{"formula": "hydroxylated low-cristobalite SiO2(101) with 4.9 non-geminal silanols per nm²", "case": "etch step (*O)3Si(OH) + HF(g) + NH3(g) → (*O)2SiF(OH) + *OH + NH3(g) (HF breaking the Si-O back bond, with NH3 as the proton's relay), surface unit cell of 1.63 nm²", "xc": "r²SCAN+rVV10", "remark": "the saddle covers only a later part of the step", "ω_imag at the TS, lower bound on its absolute value [cm-1]": 32}